Task: estimate the MS1 result for NbSnHf₂Se₈ (P3m1).
Answer: density of states within about 0.4 eV of the Fermi level 0.215 states/eV per atom

Task: estimate the r²SCAN result for Cd6MgS7 (R3m).
Answer: formation energy -0.94 eV/atom